{"formula": "A-lanthanum sesquioxide", "case": "substitutional Si impurity at the La site complexed with a substitutional F impurity at the O site, charge 0, at a 4-fold site of O, C1 but nearly Cs symmetry", "xc": "r2SCAN meta-GGA", "average Si–O bond length over 2 bonds to the defect Si [Å]": 1.727, "average F–La bond length over 3 bonds to the defect F [Å]": 2.469, "total spin magnetic moment [μ_B]": 0}